First-principles data

r²SCAN predicts that bcc W(100) under a thin melt-quenched Ta layer (layer of 30 atoms per nm², mean of 2 samples, 161 Å² surface cell) (remark: a learned potential made the layer; the bare face reconstructs in this cell; the samples are probably one ordered structure) has a mean interatomic distance of bonded W–Ta pairs linking added atoms and substrate of 2.97 angstrom.